First-principles data

We ran r²SCAN on tetragonal Bi2InMg9 in P4/mmm and found that its Bi NQCC (absolute value) is 20.4 MHz and its highest ν_NQR(Bi) is 3.41 MHz. We ran r2SCAN+rVV10 on Cs2Mg2InCl7 in I4/mmm and found that its Mg NQCC (absolute value) is 2.21 MHz, its highest ν_NQR(Mg) is 0.664 MHz, its principal EFG component Vzz at the In site is 0.007 ×10²¹ V/m², its EFG asymmetry parameter η at the In site is 0.00, its In NQCC (absolute value) is 0.137 MHz and its highest ν_NQR(In) is 0.023 MHz. We ran r²SCAN on hexagonal GaCo3 in P63/mmc and found that its Ga NQCC (absolute value) is 2.45 MHz and its highest ν_NQR(Ga) is 1.22 MHz. We ran r²SCAN on cubic FeSrNaH6 in F-43m and found that its H NQCC (absolute value) is 0.060 MHz and its highest ν_NQR(H) is 0.049 MHz. We ran r²SCAN on tetragonal Pd4ZrHf2Sb4 in I-42m and found that its Zr NQCC (absolute value) is 7.77 MHz and its highest ν_NQR(Zr) is 2.33 MHz. We ran r²SCAN on orthorhombic Cu2CaO4 in Pbcm and found that its Cu NQCC (absolute value) is 62.0 MHz and its highest ν_NQR(Cu) is 31.1 MHz. We ran r²SCAN on trigonal AlZnAu2Mg in P3m1 and found that its Zn NQCC (absolute value) is 18.7 MHz, its highest ν_NQR(Zn) is 5.62 MHz, its principal EFG component Vzz at the Al site is -3.00 ×10²¹ V/m², its EFG asymmetry parameter η at the Al site is 0.00, its Al NQCC (absolute value) is 10.6 MHz and its highest ν_NQR(Al) is 3.19 MHz. When orthorhombic Pd6NiV2 in Fmmm is calculated with r²SCAN, the Ni NQCC (absolute value) is 12.3 MHz and the highest ν_NQR(Ni) is 6.65 MHz. When hexagonal Al2In3Ti3 in P-62m is calculated with r²SCAN, the In NQCC (absolute value) is 148 MHz, the highest ν_NQR(In) is 24.6 MHz, the principal EFG component Vzz at the Al site is 0.50 ×10²¹ V/m², the EFG asymmetry parameter η at the Al site is 0.18, the Al NQCC (absolute value) is 1.78 MHz and the highest ν_NQR(Al) is 0.529 MHz. When trigonal Os2K3RbO6 in P-3 is calculated with r²SCAN, the O NQCC (absolute value) is 2.32 MHz and the highest ν_NQR(O) is 0.655 MHz. When hexagonal AlHf4GeN2 in P-6m2 is calculated with r²SCAN, the Ge NQCC (absolute value) is 79.0 MHz, the highest ν_NQR(Ge) is 13.2 MHz, the principal EFG component Vzz at the N site is -0.15 ×10²¹ V/m², the EFG asymmetry parameter η at the N site is 0.00, the N NQCC (absolute value) is 0.075 MHz and the highest ν_NQR(N) is 0.056 MHz. We ran r²SCAN on trigonal Mo2AlCsO8 in P-3m1 and found that its Al NQCC (absolute value) is 0.070 MHz, its highest ν_NQR(Al) is 0.021 MHz, its principal EFG component Vzz at the Mo site is 3.25 ×10²¹ V/m², its EFG asymmetry parameter η at the Mo site is 0.00, its Mo NQCC (absolute value) is 1.73 MHz and its highest ν_NQR(Mo) is 0.519 MHz. When tetragonal Mn2SmGe2 in I4/mmm is calculated with r²SCAN, the Ge NQCC (absolute value) is 47.4 MHz and the highest ν_NQR(Ge) is 7.90 MHz. When tetragonal ZnCuZr4 in I422 is calculated with r²SCAN, the Cu NQCC (absolute value) is 17.0 MHz, the highest ν_NQR(Cu) is 8.52 MHz, the principal EFG component Vzz at the Zn site is 4.33 ×10²¹ V/m², the EFG asymmetry parameter η at the Zn site is 0.00, the Zn NQCC (absolute value) is 12.8 MHz and the highest ν_NQR(Zn) is 3.83 MHz. When orthorhombic PtGeAs in Pbca is calculated with r²SCAN, the As NQCC (absolute value) is 41.2 MHz and the highest ν_NQR(As) is 23.2 MHz. We ran r²SCAN on trigonal GaZnNaF6 in P-31c and found that its Zn NQCC (absolute value) is 6.46 MHz, its highest ν_NQR(Zn) is 1.94 MHz, its principal EFG component Vzz at the Ga site is 1.35 ×10²¹ V/m², its EFG asymmetry parameter η at the Ga site is 0.00, its Ga NQCC (absolute value) is 5.60 MHz and its highest ν_NQR(Ga) is 2.80 MHz. We ran r²SCAN on ScHfZr2O in P4/mmm and found that its Hf NQCC (absolute value) is 229 MHz, its highest ν_NQR(Hf) is 49.1 MHz, its principal EFG component Vzz at the Zr site is 2.41 ×10²¹ V/m², its EFG asymmetry parameter η at the Zr site is 0.01, its Zr NQCC (absolute value) is 10.3 MHz and its highest ν_NQR(Zr) is 3.08 MHz. We ran r²SCAN on tetragonal AlBiO3 in I4/mcm and found that its Al NQCC (absolute value) is 0.624 MHz and its highest ν_NQR(Al) is 0.187 MHz. We ran r²SCAN on hexagonal GaNiNb in P63/mmc and found that its Ni NQCC (absolute value) is 2.82 MHz, its highest ν_NQR(Ni) is 1.41 MHz, its principal EFG component Vzz at the Ga site is 8.05 ×10²¹ V/m², its EFG asymmetry parameter η at the Ga site is 0.00, its Ga NQCC (absolute value) is 33.3 MHz and its highest ν_NQR(Ga) is 16.6 MHz. We ran r²SCAN on orthorhombic Al3Cu2FeZr2Sc in Amm2 and found that its Zr NQCC (absolute value) is 19.9 MHz, its highest ν_NQR(Zr) is 5.95 MHz, its principal EFG component Vzz at the Fe site is 4.24 ×10²¹ V/m², its EFG asymmetry parameter η at the Fe site is 0.78, its principal EFG component Vzz at the Cu site is 4.42 ×10²¹ V/m² and its EFG asymmetry parameter η at the Cu site is 1. When rhombohedral Ni2Sr3O6 in R-3c is calculated with r2SCAN+U, the O NQCC (absolute value) is 6.38 MHz and the highest ν_NQR(O) is 1.83 MHz. We ran r²SCAN on rhombohedral Pd6La2GeB in R-3m and found that its Pd NQCC (absolute value) is 166 MHz, its highest ν_NQR(Pd) is 47.5 MHz, its principal EFG component Vzz at the Ge site is -6.78 ×10²¹ V/m², its EFG asymmetry parameter η at the Ge site is 0.00, its Ge NQCC (absolute value) is 32.1 MHz and its highest ν_NQR(Ge) is 5.36 MHz. We ran r²SCAN on Zr2CrIr2CuAl2 in P-4m2 and found that its Cr NQCC (absolute value) is 2.52 MHz, its highest ν_NQR(Cr) is 1.26 MHz, its principal EFG component Vzz at the Cu site is 0.72 ×10²¹ V/m², its EFG asymmetry parameter η at the Cu site is 0.00, its Cu NQCC (absolute value) is 3.85 MHz and its highest ν_NQR(Cu) is 1.92 MHz. We ran r²SCAN on hexagonal Am3CuGeS7 in P63 and found that its Ge NQCC (absolute value) is 13.2 MHz and its highest ν_NQR(Ge) is 2.20 MHz.